v2-sregTM predicts that VZn2 (space group P6/mmm) (on the lattice of VCu2) has a magnetic moment of 0.48 Bohr magnetons per atom.
HSE06 hybrid DFT predicts that AgIn3As2S2 (space group P-4m2) (remark: without LO-TO splitting) has a highest-frequency Γ mode without LO–TO splitting of 292 cm-1.
GGA-PBEsol gives CuGaZn (space group P4/nmm) (on the lattice of CuGaAl) an ab-plane electron-phonon resistivity at 300 K of 6.020 μΩ cm, a ρc (phonon-limited, 300 K) of 7.259 μΩ cm, an electron-phonon coupling constant λ of 0.459 and an electronic MFP λe (T = 300 K) of 12.70 nm.
HSEsol+SOC gives Zn4STe3 (space group I-42m) a V/N of 25.5 Å3/atom.